Simulation summary

Within DFT (LDA), Sn incorporated on the Al sublattice in fluorite-type Al₂Cu (sublattice concentration 1/16) is found to have an electronic DOS in a window of about ±0.4 eV centered on the Fermi energy of 0.279 states/eV per atom.
cubic Ag (space group No. 225) was studied in SCAN (remark: doubtful), where its electronic DOS in a window of about ±0.4 eV centered on the Fermi energy equals 0.261 states/eV per atom.
Mn incorporated on the Fe sublattice in cubic Fe₄NaSb₁₂ (space group No. 204) (sublattice concentration 1/8) was studied in DFT (PBEsol), where its electronic DOS in a window of about ±0.4 eV centered on the Fermi energy equals 0.693 states/eV per atom, its near-EF spin polarization equals -51.83 %, its total magnetization of the cell equals 6.921 Bohr magnetons and its largest atomic spin magnetic moment equals 2.473 Bohr magnetons.
cubic AgCuNi₄Te₈ (space group No. 216) was studied in DFT (PBEsol), where its electronic DOS in a window of about ±0.4 eV centered on the Fermi energy equals 0.626 states/eV per atom and its mixing energy relative to Ni₂AgTe₄ and Ni₂CuTe₄ in the Fd-3m structure equals 5.597 meV/atom.
The neutral C vacancy in hexagonal C₆Li (space group No. 191) (biaxially strained by -3% in the (0001) plane, cell of 42 atoms) was studied in PW91, where its electronic DOS in a window of about ±0.4 eV centered on the Fermi energy equals 0.147 states/eV per atom.
The neutral B vacancy (next to 4 N) in trigonal B₃N₂P (space group No. 156) (24-atom simulation cell) was studied in DFT (PBE) (remark: doubtful), where its electronic DOS in a window of about ±0.4 eV centered on the Fermi energy equals 0.113 states/eV per atom.
Within DFT (PBEsol), rhombohedral GaInTe₂ (space group No. 166) is found to have an electronic DOS in a window of about ±0.4 eV centered on the Fermi energy of 0.413 states/eV per atom.
Within SCAN, Zr2Ir (space group I4/mcm) is found to have an electronic DOS in a window of about ±0.4 eV centered on the Fermi energy of 0.985 states/eV per atom.
The neutral S vacancy (next to 3 Nb) in hexagonal NbS₄W (space group No. 187) (24-atom simulation cell) was studied in DFT (LDA), where its electronic DOS in a window of about ±0.4 eV centered on the Fermi energy equals 0.284 states/eV per atom.
orthorhombic HfO₄V (space group No. 26) was studied in PW91, where its electronic DOS in a window of about ±0.4 eV centered on the Fermi energy equals 0.212 states/eV per atom, its near-EF spin polarization equals 79.17 % and its largest atomic spin magnetic moment equals 0.986 Bohr magnetons.
Within DFT (PBE), Sb substituting for Sn (next to 1 Ge and 3 Si) in Sn4GeSi3 (space group Pm) (25% Sb) is found to have an electronic DOS in a window of about ±0.4 eV centered on the Fermi energy of 0.274 states/eV per atom.
Within WC, cubic CTi is found to have an electronic DOS in a window of about ±0.4 eV centered on the Fermi energy of 0.161 states/eV per atom.